{"compound": "Li2PdI6", "space_group": "P-31m", "method": "mBEEF", "remark": "doubtful", "harmonic mean of the directional hole effective masses [mₑ]": 0.738}
{"compound": "Sb2STe2", "space_group": "R-3m", "method": "r2SCAN+rVV10", "remark": "doubtful: the gap is so narrow that the bands may be inverted", "harmonic mean of the directional hole effective masses [mₑ]": 0.102}
{"compound": "Cs3F2Cl", "space_group": "P-3m1", "method": "TM", "remark": "doubtful", "harmonic mean of the directional hole effective masses [mₑ]": 3.951}
{"compound": "MgZn2S2Te", "space_group": "Imm2", "method": "TASK", "harmonic mean of the directional hole effective masses [mₑ]": 0.621}
{"compound": "K2LiAlP2", "space_group": "Ibam", "method": "HSEsol", "harmonic mean of the directional hole effective masses [mₑ]": 1.793}
{"compound": "zinc-blende BePo", "space_group": "F-43m", "method": "DFT (r2SCAN)", "harmonic mean of the directional hole effective masses [mₑ]": 0.195}
{"compound": "Zn2AlIn3Si2N8", "space_group": "C2", "method": "DFT (r2SCAN)", "remark": "doubtful", "harmonic mean of the directional hole effective masses [mₑ]": 1.292}
{"compound": "FrNa2AsS4", "space_group": "I-42m", "method": "DFT-PBEsol", "harmonic mean of the directional hole effective masses [mₑ]": 1.258, "GH [GPa]": 8.86, "Hill-averaged Young's modulus [GPa]": 23.54, "second-order elastic constant C11 [GPa]": 45.09, "second-order elastic constant C12 [GPa]": 21.26}